Within ωB97M-V/SMD//B3LYP-D4, the intermediate that forms as HF cleaves the Sc–O bond of an aqueous ScF₂(H₂O)-OSc(OH)₂(H₂O) cluster representing Sc₂O₃ (3 further explicit waters, etchant at 1 mol/L, a path on which the metal first binds the new group; at this point: with the bond whole and a new group other than water on the metal) is found to have a Sc-O Wiberg bond order (bond to the leaving group) of 0.46, an intrinsic atomic orbital charge on the central Sc of 1.43 e and an intrinsic atomic orbital charge on the leaving O of -0.84 e. Within ωB97M-V/SMD//B3LYP-D4, the first transition state of Sc-O bond breaking in the aqueous etching of Sc₂O₃ by HF (modeled with the Sc(OH)F(H₂O)-OSc(OH)₂(H₂O) cluster) (3 further explicit waters, etchant at 1 mol/L, a path on which the metal first binds the new group; at this point: Sc-F forms) is found to have a Sc-O Wiberg bond order (bond to the leaving group) of 0.48, an intrinsic atomic orbital charge on the central Sc of 1.46 e, an intrinsic atomic orbital charge on the leaving O of -0.82 e and a Sc-F Wiberg bond order (forming bond) of 0.12.